Task: estimate the DFT (r2SCAN) result for Ba_Al in magnesium aluminium oxide spinel (Fd3̄m).
Answer: nearest-neighbour Ba–O distance, charge state 0 2.27 Å, off-centre displacement of the Ba atom at charge 0 0.08 Å, nearest-neighbour Ba–O distance, charge state -1 2.41 Å and off-centre displacement of the Ba atom at charge -1 0.05 Å